{"formula": "tetragonal NaLi3Ag2BiSb", "sg": "P-4m2", "xc": "r2SCAN meta-GGA", "cell volume per atom [Å^3/atom]": 20}
{"formula": "triclinic Sr3CaB8O16", "sg": "P-1", "case": "(120) facet", "xc": "r2SCAN meta-GGA", "surface energy per unit area [J m-2]": 0.7}
{"formula": "rhombohedral K3Zn7TlSn6Sb10", "sg": "R3c", "case": "(0001) facet", "xc": "r2SCAN meta-GGA", "remark": "may be polar", "surface energy per unit area [J m-2]": 0.4}
{"formula": "orthorhombic cesium zirconate", "sg": "Cmcm", "xc": "HSE06 hybrid DFT", "calculated direct gap Eg^dir [eV]": 5.42}
{"formula": "Ag3AuTe2", "sg": "I4132", "case": "temperature: 300", "xc": "Boltzmann equation in PET-MAD, on a structure that the potential relaxed and DFT didn't", "phonon ⟨Γ/ω⟩ at room temperature (MLIP, BTE) [%]": 34.00}
{"formula": "orthorhombic Rb5AlO4", "sg": "Pca21", "xc": "r2SCAN meta-GGA", "κL along the highest-κ direction at room temperature (r2SCAN, BTE) [W m⁻¹ K⁻¹]": 0.70}
{"formula": "monoclinic BaSrW2O2N4", "sg": "Pc", "xc": "r2SCANh", "remark": "without LO-TO splitting", "highest phonon wavenumber at q = 0 (without LO–TO splitting) [cm^-1]": 1046}
{"formula": "hexagonal iridium monoboride", "sg": "P-6m2", "case": "(11-21) facet", "xc": "r2SCAN meta-GGA", "surface energy per unit area [J m-2]": 1.9}